First-principles data

Task: estimate the r2SCAN+rVV10 result for Rb2Ce2VSe6 (space group C2/m, #12).
Answer: electron mass (along b) 37 m_e

Q: What does r²SCAN give for Pd3Pt3Zn (space group P63/m)?
A: The nearest neighbours (Pd–Pt) is 2.72 Å and the nearest neighbours (Pd–Zn) is 2.72 Å.